PZT 50/50 (space group R3m), Y_Pb defect, on the 3a site with 9 O neighbours at a mean 2.77 Å, with the pure elements as reservoirs | HSE06 (remark: a hybrid suits this metal reservoir poorly; not checked against measurements) | energy of defect formation with the Fermi level at the gap centre -5.68 eV | energetically most favorable charge state, Fermi level halfway between VBM and CBM 1 e | formation energy (charge +1, Fermi level at VBM) -7.64 eV
inverse spinel zinc orthostannate (space group P4122), Ag_Sn defect, with the pure elements as reservoirs | r2SCAN with HSE06 band edges (remark: not checked against measurements) | energy of defect formation with the Fermi level at the gap centre 6.38 eV | energetically most favorable charge state, Fermi level halfway between VBM and CBM 0.00 e
2H-molybdenum ditelluride (space group P63/mmc), W_Mo defect, with the pure elements as reservoirs | rev-vdW-DF2 with HSE06 band edges (remark: not checked against measurements) | energy of defect formation with the Fermi level at the gap centre 0.60 eV | energetically most favorable charge state, Fermi level halfway between VBM and CBM 0.00 e
Al7InN8 (space group Cm), Hf_In defect, an ordered alloy, with the pure elements as reservoirs | r2SCAN with HSE06 band edges (remark: not checked against measurements) | energy of defect formation with the Fermi level at the gap centre -3.57 eV | energetically most favorable charge state, Fermi level halfway between VBM and CBM 1 e
wurtzite GaN (space group P63mc), Li on Ga's site, with the pure elements as reservoirs | rev-vdW-DF2 with HSE06 band edges (remark: not checked against measurements) | energy of defect formation with the Fermi level at the gap centre 2.62 eV | energetically most favorable charge state, Fermi level halfway between VBM and CBM -2 e
wurtzite cadmium selenide (space group P63mc), Cr_i defect, with the pure elements as reservoirs | HSE06 (remark: a lower state may be missing; a hybrid suits this metal reservoir poorly; not checked against measurements) | energy of defect formation with the Fermi level at the gap centre 0.43 eV | energetically most favorable charge state, Fermi level halfway between VBM and CBM 2 e | formation energy (charge +2, Fermi level at VBM) -1.16 eV | formation energy (charge +1, Fermi level at VBM) -0.29 eV
2H-tungsten diselenide, Be_W defect, with the pure elements as reservoirs | rev-vdW-DF2 with HSE06 band edges (remark: a lower state may be missing; not checked against measurements) | energy of defect formation with the Fermi level at the gap centre 3.43 eV | energetically most favorable charge state, Fermi level halfway between VBM and CBM -1 e
cristobalite-like germanium diselenide (space group I-42d), H_Se defect, with the pure elements as reservoirs | rev-vdW-DF2 with HSE06 band edges (remark: not checked against measurements) | energy of defect formation with the Fermi level at the gap centre 1.21 eV | energetically most favorable charge state, Fermi level halfway between VBM and CBM -1 e
indium gallium zinc oxide (space group R3m), Ag_i defect, with the pure elements as reservoirs | HSE06 (remark: a lower state may be missing; not checked against measurements) | energy of defect formation with the Fermi level at the gap centre 2.98 eV | energetically most favorable charge state, Fermi level halfway between VBM and CBM 1 e | formation energy (charge +3, Fermi level at VBM) 0.71 eV | formation energy (charge +2, Fermi level at VBM) 0.83 eV | formation energy (charge +1, Fermi level at VBM) 1.46 eV
3R-MoS2 (space group R3m), interstitial Cl, with the pure elements as reservoirs | r2SCAN+rVV10 with HSE06 band edges (remark: a lower state may be missing; not converged with the cell's size; not checked against measurements) | energy of defect formation with the Fermi level at the gap centre 2.93 eV | energetically most favorable charge state, Fermi level halfway between VBM and CBM 1 e
2H-molybdenum diselenide, Si_i defect, with the pure elements as reservoirs | r2SCAN+rVV10 with HSE06 band edges (remark: a lower state may be missing; not checked against measurements) | energy of defect formation with the Fermi level at the gap centre 3.23 eV | energetically most favorable charge state, Fermi level halfway between VBM and CBM 0.00 e
rhombohedral yttrium oxyfluoride, Zn_i defect, with the pure elements as reservoirs | HSE06 (remark: a lower state may be missing; not checked against measurements) | energy of defect formation with the Fermi level at the gap centre 3.00 eV | energetically most favorable charge state, Fermi level halfway between VBM and CBM 2 e | formation energy (charge +2, Fermi level at VBM) -3.63 eV | formation energy (charge 0, Fermi level at VBM) 5.58 eV